DFT results

PET-OMat-S (machine-learned potential) gives tetragonal Nb-Rh-Zn compound NbRh2Zn (#139) a formation energy from the elements of -0.5 eV/atom.
WC predicts that triclinic HfPd3Te2Se6 (#1) (remark: doubtful: it includes the strain energy of another functional's geometry) has a formation energy from the elements of -0.5 eV/atom.